Simulation summary

bare β-Ga2O3(010), surface Ga atom (bonded to 3 O, and to As of the adsorbate; level with the adsorbate-free surface's top heavy atom; one of 2 alike) beside reacted AsH3 (split into AsH2 (on Ga) and H (on O)), coverage 0.73 per nm² | r2SCAN ΔSCF on r2SCAN+rVV10 geometries (remark: its lab check passed, but had no case like this; the surface is metastable, as it has a lower form; other products may be lower) | Ga 2p3/2 binding energy shift relative to the substrate peak -0.25 eV | Ga 2p3/2 initial-state shift vs. the substrate line 0.06 eV | final-state contribution to the Ga 2p3/2 core-level shift relative to the substrate peak -0.31 eV
bare GaN(10-10), surface Ga atom (bonded to 3 N, and to Cl of the adsorbate; 0.1 Å below the adsorbate-free surface's top heavy atom) beside reacted AlCl3 (split into AlCl2 (on Ga and N) and Cl (on Ga)), coverage 1.01 per nm² | PBEsol ΔSCF on r2SCAN+rVV10 geometries (remark: its lab check passed, but had no case like this; other products may be lower) | Ga 2p3/2 binding energy shift relative to the substrate peak 0.94 eV